{"compound": "tetragonal FeCo2Ni", "space_group": "P4/mmm", "system": "at the lattice parameters of WCo2Ni", "method": "r²SCAN", "longitudinal wave velocity of the polycrystalline aggregate [km s⁻¹]": 5.374, "speed of sound (shear waves, polycrystal) [km s⁻¹]": 2.637, "Debye temperature derived from elastic moduli [K]": 391.8}
{"compound": "FeCo4Zn5", "space_group": "P4/mmm", "method": "GGA-PBEsol", "remark": "doubtful: it relaxed to a cell whose proportions differ from the given one's by over 8%", "reflectance at 589 nm [%]": 60.03, "optical constant n at 589 nm": 2.199, "imaginary part of the refractive index at 589 nm": 3.432, "optical constant n at 193 nm": 1.357, "imaginary part of the refractive index at 193 nm": 2.186}
{"compound": "tetragonal CrPt2Cd", "space_group": "P4/mmm", "system": "+1.2% [110] uniaxial strain", "method": "MACE-MPA-0 (machine-learned potential)", "elastic strain energy [meV per atom]": 0.839, "uniaxial normal stress (compression negative) [GPa]": 1.404}
{"compound": "monoclinic Pb3SnSeSTe2", "space_group": "Pm", "system": "Pm chemical order, 40% hetero-pairs", "method": "HSE", "volume per atom [Å3/atom]": 30.9}
{"compound": "cubic Sr2Au6Sn", "space_group": "Fm-3m", "method": "r²SCAN", "volume per atom [Å3/atom]": 23.9}
{"compound": "cubic ErAuZn4", "space_group": "F-43m", "method": "PET-OMat-S (machine-learned potential)", "remark": "without LO-TO splitting", "highest optical phonon frequency at Γ [cm-1]": 240}
{"compound": "SrPb2Te3", "space_group": "P-3m1", "method": "r²SCAN", "calculated minimum direct energy gap [eV]": 1.574}
{"compound": "hexagonal AlAuB4", "space_group": "P6/mmm", "method": "r²SCAN", "ΔH_f [eV/atom]": 0.26}